{"formula": "isolated MgO(110) slab of 10 cation planes built from the B1 (Fm-3m) phase", "case": "bare", "xc": "r2SCAN+rVV10", "remark": "not checked against measurements", "in-plane surface stress τ in the direction of the 2.96 Å cell vector (positive in tension) [N/m]": -4.73, "surface stress perpendicular to the 2.96 Å cell edge (tensile positive) [N/m]": 6.98, "absolute shear surface stress along the 2.96 Å lattice vector [N/m]": 0.00}